Calculated properties

FeCo2Ni (P4/mmm), -2% uniaxial strain along [100] | RPBE | computed electronic band gap: 0.00 eV
In4Ga3As7 (R3m) | PET-OMat-S (machine-learned potential) (remark: without LO-TO splitting) | highest optical phonon frequency at Γ: 245 cm⁻¹
ZrSeTe (P-6m2), on the lattice of MoSeTe | MS2 | computed electronic band gap: 0.00 eV
TaRu3C4 (Cmmm) | PBE | near-Fermi-level density of states (DOS, window half-width ≈ 0.2 eV): 0.647 states/eV per atom
MgSiO3 (Cm), at 2.5 GPa | r2SCAN | me*: 0.41 m_0
SnSSe, 2D form, +0.75% in-plane uniaxial strain perpendicular to the shortest lattice vector | r2SCAN (remark: doubtful) | CBM depth below vacuum: 5.47 eV
Hf2ZrS4Se2, 2D form, uniaxial strain of +0.8% parallel to the shortest primitive vector | HSE06@PBE | CBM depth below vacuum: 4.65 eV
LaOCl (P4/nmm) | PBE (remark: doubtful) | directionally averaged hole effective mass (harmonic mean): 1.114 m_0
InGaNAs (R3m), -3% biaxial strain parallel to (0001), zero out-of-plane strain | PBE | near-Fermi-level density of states (DOS, window half-width ≈ 0.2 eV): 0.112 states/eV per atom | strain energy per atom: 23.64 meV per atom | average in-plane normal stress (+ tensile, − compressive): -6.761 GPa
FeI2, 2D form, +1.2% in-plane biaxial strain | SevenNet-l3i5 (machine-learned potential) | strain energy per atom: 1.692 meV per atom | avg. in-plane σ2D (tension > 0): 0.474 N/m
FeSe (Cmme), +1.5% biaxial strain parallel to (001), zero out-of-plane strain | r2SCAN | near-Fermi-level density of states (DOS, window half-width ≈ 0.4 eV): 0.304 states/eV per atom | maximum spin magnetic moment on a single atom: 2.761 Bohr magnetons
Pb2Hg2SeTe3 (Cm) | HSE06@PBE | computed smallest valence-to-conduction band gap at the same k-point: 1.197 eV
Ga4As3Sb (Pmm2) | GFN1-xTB (tight binding) | volume per atom: 25.2 A^3/atom
Au2AgSn2 (P3m1) | RPBE | formation energy from the elements: -0.08 eV/atom
rock-salt ZnO (Fm-3m), +1% uniaxial strain along [110] | rigid-ion Morse (force field) | strain energy per atom: 0.802 meV per atom | uniaxial stress (+ tensile, − compressive): 2.818 GPa
CrMoN2 (P4/mmm) | WC | net magnetic moment μ: 0.46 μ_B/atom